Simulation summary

## ordered Hf0.5Zr0.5O2 (Pc), Al dopant on a Zr site complexed with a Sc dopant on a Hf site, polar orthorhombic phase, Hf and Zr in alternate (001) planes, charge -1, spin 1/2, about C1 symmetry, nucleus: Zr with 7 O at 2.03 to 2.31 Å, 4.72 Å from the atom with the most spin
PBEsol on HSE06 geometries results
remark: this charge is never the stable one
quadrupole coupling eQVzz/h of ⁹¹Zr: 24.1 MHz
net spin on the atom (in its Voronoi cell): 0.001 electrons

## monoclinic zirconium dioxide, Ca dopant on a Zr site complexed with a Cl dopant on an O site, charge -2, spin 1/2, on the O site with 3 Zr at a mean 2.09 Å, about C1 symmetry, nucleus: Zr with 7 O at 2.06 to 2.29 Å, 5.56 Å from the atom with the most spin
r²SCAN on HSE06 geometries results
remark: not checked against measurements
quadrupole coupling eQVzz/h of ⁹¹Zr: -25.3 MHz

## ZrSiO4 (zirconium orthosilicate) (I4_1/amd), P dopant on a Si site, charge 0, spin 1/2, about Cs symmetry, nucleus: Zr with 8 O at 2.19 to 2.33 Å, with the most spin
PBEsol on HSE06 geometries results
remark: not checked against measurements; this charge is never the stable one; not a gapped ground state in this method
quadrupole coupling eQVzz/h of ⁹¹Zr: -35.8 MHz